Calculated properties

r²SCAN+rVV10 run on K3Na3PbCl8 in R-3m, rhombohedral finished: electron density of states mass = 1.1 m_e, effective density of conduction states at 300 K = 2.9e+19 per cm³, distance to the next conduction band = 0.65 eV, hole mass = 3.4 m_e, hole density of states mass = 9.5 m_e, effective density of valence states at 300 K = 7.4e+20 per cm³
r²SCAN+rVV10 run on C6H14N8O4 in P21/c, monoclinic finished: electron density of states mass = 7.5 m_e, effective density of conduction states at 300 K = 5.1e+20 per cm³, distance to the next conduction band = 0.00 eV, hole mass = 4.9 m_e, hole density of states mass = 8.1 m_e, effective density of valence states at 300 K = 5.7e+20 per cm³